Computed values

PBEsol gives CdCuO2 (space group P3m1) (+0.8% uniaxial strain along [0001]) a lattice parameter a of 3.329 angstrom, a lattice parameter c of 11.27 angstrom, a density of 6.383 g cm⁻³, a mean nearest-neighbor separation of 2.023 angstrom, a minimum first-shell distance around O of 1.910 angstrom and a longest O bond length in the first coordination shell of 2.201 angstrom.

PBE predicts that TiO2 (space group Fd-3m) (at 4.5 GPa) has a lattice parameter a of 8.278 angstrom, a density of 1.871 g cm⁻³, a mean nearest-neighbor separation of 1.792 angstrom, a minimum first-shell distance around O of 1.792 angstrom, a longest O bond length in the first coordination shell of 1.792 angstrom and a volumetric strain of -4.438 %. As measured, TiO2 (rutile, P42/mnm) at ambient pressure has a density of 4.2 g/cm³ (specific gravity).

PBEsol gives L10 NiFe (space group P4/mmm) a lattice parameter a of 2.474 angstrom, a lattice parameter c of 3.522 angstrom, a density of 8.822 g cm⁻³ and a mean nearest-neighbor separation of 2.474 angstrom. Experiment gives it a = 2.533, c = 3.582 Å (tetrataenite, X-ray diffraction). Experiment gives NiFe (tetrataenite, P4/mmm) a density of 8.275 g/cm³ (calculated from cell).

PBEsol predicts that GeN$_{2}$Sn (space group Ima2) ((001) biaxial strain, ε = +1.5%) has a lattice parameter a of 5.717 angstrom, a lattice constant b of 7.813 angstrom, a lattice parameter c of 5.064 angstrom, a density of 6.441 g cm⁻³, a mean nearest-neighbor separation of 1.967 angstrom and a minimum first-shell distance around Sn of 2.258 angstrom.

r2SCAN gives O$_{6}$Pb$_{2}$TiZr (space group Pmm2) ((001) biaxial strain, ε = -0.5%) a lattice parameter a of 4.012 angstrom, a lattice constant b of 7.939 angstrom, a lattice parameter c of 4.335 angstrom, a density of 7.811 g cm⁻³, a mean nearest-neighbor separation of 2.037 angstrom and a minimum first-shell distance around O of 1.762 angstrom.

r2SCAN gives Cd$_{4}$SSe$_{2}$Te (space group P3m1) a lattice parameter a of 4.373 angstrom, a lattice parameter c of 14.26 angstrom, a density of 5.395 g cm⁻³, a mean nearest-neighbor separation of 2.642 angstrom, a minimum first-shell distance around Te of 2.773 angstrom and a longest Te bond length in the first coordination shell of 2.836 angstrom.

rev-vdW-DF2 gives HgI$_{2}$NP (space group Amm2) (external pressure of 2 GPa) a lattice parameter a of 3.873 angstrom, a lattice constant b of 10.18 angstrom, a lattice parameter c of 6.998 angstrom, a density of 6.008 g cm⁻³, a mean nearest-neighbor separation of 2.232 angstrom and a minimum first-shell distance around I of 3.012 angstrom.

LDA gives MnO (space group I-4m2) (+1.5% biaxial strain in the (001) plane) a lattice parameter a of 3.319 angstrom, a lattice parameter c of 4.125 angstrom, a density of 5.184 g cm⁻³, a mean nearest-neighbor separation of 1.954 angstrom, a minimum first-shell distance around O of 1.954 angstrom and a longest O bond length in the first coordination shell of 1.954 angstrom. In the lab, unstrained MnO (manganosite, Fm-3m) shows a density of 5.364 g/cm³.